Calculated properties

We ran optB88-vdW//rev-vdW-DF2 on the reaction CH3C(O)NCH2* + O* → CH3C(O)NCH* + OH* on Ru(0001) (remark: the same calculation in rev-vdW-DF2 missed its lab check) and found that its activation barrier from the separately adsorbed reactants is 1.74 eV.